First-principles data

r2SCAN+U predicts that monoclinic Ca$_2$VWO$_6$ in C2/m, monoclinic has a size of the spin moment per vanadium atom with spin-orbit interaction included of 1.94 Bohr magnetons.

r²SCAN gives hexagonal Zr$_4$C$_2$AsS in P-6m2, hexagonal an incompressibility of 171 GPa.

r²SCAN gives tetragonal Ru$_2$VGe in P4/mmm, tetragonal a ΔH$_f$ of -0.34 eV per atom.

r²SCAN gives rhombohedral Ag$_6$Zn$_2$Ga$_3$ in R-3m, rhombohedral a ⟨q$_{Bader}$⟩(Ag) of -0.13 e, a ⟨q$_{Bader}$⟩(Zn) of 0.21 e and a ⟨q$_{Bader}$⟩(Ga) of 0.12 e.

r2SCAN+rVV10 gives CsRbGeCl4 in I4mm a ΔH$_f$ of -1.76 eV per atom.

r2SCAN+rVV10 gives monoclinic Ni$_2$PdSe$_6$ in C2/m, monoclinic a computed energy band gap of 0.00 eV.

r²SCAN gives rhombohedral CuZnS$_2$ in R3m, rhombohedral a ⟨q$_{Bader}$⟩(Cu) of 0.66 e, a ⟨q$_{Bader}$⟩(Zn) of 0.95 e and a ⟨q$_{Bader}$⟩(S) of -0.80 e.

r²SCAN predicts that monoclinic Ag$_4$Zn in C2/m, monoclinic has a volume per atom of 16.6 Å³ per atom.

r2SCAN+rVV10 predicts that tetragonal BaBi$_4$O$_6$Br$_2$ in I4/mmm, tetragonal has an avg. Bader vol. (Ba) of 23.1 Å³, an avg. Bader vol. (Bi) of 20.9 Å³, an avg. Bader vol. (O) of 14.0 Å³ and an avg. Bader vol. (Br) of 31.8 Å³.

r²SCAN predicts that orthorhombic HfCo$_5$B$_2$ in Immm, orthorhombic has a net μ$_{spin}$ (SOC) of 6.07 μB per formula unit.

r²SCAN gives CaInGa in P-6m2 a CIE L* of 86, a CIELAB a* of -1, a CIELAB b* of 3 and a C* of 3.

r²SCAN predicts that Ni2Ir in Cmcm has a reflectivity for light of wavelength 450 nm of 67 %, a reflectivity for light of wavelength 550 nm of 70 %, a reflectivity for light of wavelength 633 nm of 72 % and a reflectivity for light of wavelength 650 nm of 72 %.

r²SCAN gives Sr4La2MgRu2O12 in P4/nmm an occupation n_5d per La atom of 1.2, an occupied La 5d band center relative to the Fermi level of -3.09 eV, an occupation n_4f per La atom of 0.2, an occupied La 4f band center relative to the Fermi level of -2.31 eV, an occupation n_4d per Ru atom of 5.9 and an occupied Ru 4d band center relative to the Fermi level of -4.02 eV.

r²SCAN predicts that tetragonal ZrCo$_4$Si$_2$ in P4$_2$/mnm, tetragonal has an occupation n_4d per Zr atom of 3.2, an occupied Zr 4d band center relative to the Fermi level of -2.70 eV, an occupation n_3d per Co atom of 7.8, an occupied Co 3d band center relative to the Fermi level of -2.60 eV, an occupation n_3p per Si atom of 3.2 and an occupied Si 3p band center relative to the Fermi level of -4.07 eV.

r²SCAN predicts that tetragonal Mo$_2$MnFe$_5$B$_2$ in P4/mbm, tetragonal has a ⟨q$_{Bader}$⟩(Mo) of 0.64 e, a ⟨q$_{Bader}$⟩(Mn) of 0.25 e, a ⟨q$_{Bader}$⟩(Fe) of 0.00 e and a ⟨q$_{Bader}$⟩(B) of -0.76 e.

r²SCAN predicts that tetragonal Y$_8$Sn$_5$Bi in I-4, tetragonal has a μ$_{0M}$ of 0.026 T and a DOS spin polarization at E$_F$ of 69 %.

r2SCAN+U predicts that monoclinic EuWF$_6$ in C2/m, monoclinic has a mean atomic spin moment of europium including its induced spin density of 6.95 Bohr magnetons and a mean atomic spin moment of tungsten including its induced spin density of 2.03 Bohr magnetons.

r2SCAN+rVV10 gives antiperovskite La3InN in Pm-3m a CIE L* of 77, a CIELAB a* of 6, a CIELAB b* of 1 and a C* of 6.

r²SCAN predicts that hexagonal ZrAuAl in P-6m2, hexagonal has an Au–Al nearest-neighbor distance of 2.55 Å and a Zr–Au nearest-neighbor distance of 3.03 Å.

r²SCAN gives Ag in Im-3m a DOS at E$_F$ of 0.27 per eV per atom.

r²SCAN predicts that DyNi2B2 in C2/c has a V$_{zz}$(Ni) of -2.49 ×10²¹ V/m², an asymmetry parameter of the electric field gradient at Ni of 0.81, a magnitude of e²qQ/h at the Ni site of 9.76 MHz, a highest zero-field quadrupole resonance frequency of the Ni nuclei of 5.39 MHz, a V$_{zz}$(B) of 0.83 ×10²¹ V/m² and an asymmetry parameter of the electric field gradient at B of 0.58.

r2SCAN+U+rVV10 predicts that tetragonal K$_2$NiCl$_5$ in I4mm, tetragonal has an energy above the convex hull of 88 meV atom⁻¹ and a mass density of 2.47 g cm⁻³.

r2SCAN+rVV10 gives trigonal KPbSbBr$_6$ in P-31c, trigonal an energy offset between the first and second valence bands of 0.00 eV.

r²SCAN predicts that Zr₄AuInN₂ in P-6m2 has an imaginary part of the dielectric constant due to interband transitions at 3 eV of 13 and an imaginary part of the dielectric constant due to interband transitions at 5 eV of 7.2.